First-principles data

r2SCAN+SOC predicts that the (001) surface plane of Ca4PdIn (C2/c) (thickness t = 5.6 Å) (remark: doubtful: it includes the strain energy of another functional's geometry) has a specific surface energy of 0.6 J/m^2. r2SCAN meta-GGA gives BaPdSnSi2 (I4mm) a length of lattice vector a of 4.615 Å and a unit-cell parameter c of 10.58 Å. r2SCAN meta-GGA predicts that Nb on the vanadium site (Nb_V) (next to 8 V) in V7Ru (Im-3m) (1 in every 28 substituted) has a substitution energy E_sub of 0.4 eV. rVV10 gives Ca on the Hf site (Ca_Hf) in 1T-hafnium ditelluride (P-3m1) (1 in every 9 substituted) a near-Fermi-level density of states (DOS, window half-width ≈ 0.4 eV) of 0.293 states/eV per atom. HSE06 hybrid DFT gives the (11-20) surface plane of FrCrSe2 (R-3m) (thickness t = 7.7 Å) a computed E_gap of 1.1 eV. DFT-LDA predicts that the (110) surface of Co2AgAl3 (P4/mmm) (8.0 Å film) has a vacuum work function of 4.9 eV. PET-OMat-S (machine-learned potential) predicts that a neutral Pd-on-Pt antisite in Sc4Pt2PdCu (R-3m) (32-atom cell, from the pure elements) has an E_form of 0.8 eV. DFT (PBEsol) predicts that the (100) surface plane of Zn2TaN3 (Cmc2_1) (thickness t = 4.9 Å) has a specific surface energy of 1.1 J/m^2. DFT (PBEsol) gives Mg on the Si site (Mg_Si) in BaSi2 (barium disilicide) (P6/mmm) (1 in every 24 substituted) a substitution energy E_sub of 0.1 eV. DFT-LDA predicts that As substituting for O in CsK4CuO2Se (P4/mmm) (1 in 8) (remark: doubtful: it includes the strain energy of another functional's geometry) has a substitution energy E_sub of 4.6 eV. PET-MAD-S 1.6 (machine-learned potential) gives I on the Te site (I_Te) (site 2 of 2) in Pb4SnSe2Te3 (C2/m) (1 in every 9 substituted) a substitution energy E_sub of -0.2 eV. PBEsol+SOC gives rock-salt CrN (Fm-3m) (remark: not the ground state) a net magnetic moment μ of 0.9 μB/atom. OFR2 predicts that a neutral Co-on-Hf antisite (Co_Hf) (6-fold site) in Hf3Co4Si4 (Immm) (33-atom cell, chemical potentials of the pure elements) (remark: doubtful: it includes the strain energy of another functional's geometry) has an E_form of 3.1 eV. WC predicts that Bi substituting for Mg in MgCuSnS4 (Imma) (1 in 4) (remark: doubtful: it includes the strain energy of another functional's geometry) has a substitution energy E_sub of 1.5 eV. B3LYP predicts that a neutral Mg-on-Se antisite (Mg_Se) (site 2 of 4) in Mg3Cd3Se4Te2 (P3m1) (cell size N_atoms = 48) (remark: doubtful) has a computed largest gap near EF of 1.066 eV and a total spin magnetic moment of the cell of 0.000 Bohr magnetons. r2SCAN+rVV10 predicts that the (110) surface plane of Cr3Ru (P4/mmm) (thickness t = 6.0 Å) (remark: doubtful: the run may have ended in a false, metastable or unconverged electronic or spin state) has a net magnetic moment μ of 1.9 μB/atom.